DFT results

Compound; Functional; Remark; Result
monoclinic NdS2(010)/PbFCl-type NdSF(001) stack, lattice match 2; r2SCAN+rVV10 with HSE06 band edges; 4f levels left out; "valence band lineup (NdS2 measured from NdSF) 1.48 eV; conduction band lineup (NdS2 measured from NdSF) 0.439 eV"
film of Ho on InP(100); r2SCAN with HSE06 band edges; "this method failed a lab check: a barrier's change between two contacts on one III–V crystal; this method failed a lab check: a barrier's change between two nitrides or other such compounds on Si or Ge; 4f levels left out"; "E_c − E_F at the interface 0.0283 eV; E_F − E_v at the interface 1.31 eV"
tetragonal Ca4Sb2O(001)/cubic PbTe(100) stack; r2SCAN+rVV10 with HSE06 band edges; -; "valence band lineup (Ca4Sb2O measured from PbTe) 0.0517 eV; conduction band lineup (Ca4Sb2O measured from PbTe) 1.03 eV"
P6/mmm TaB2(10-12) on Fdd2 Sr3As4(010); r2SCAN+rVV10 with HSE06 band edges; this method failed a lab check: a barrier's change between two metals on one substrate; "E_c − E_F at the interface 0.447 eV; E_F − E_v at the interface 0.683 eV"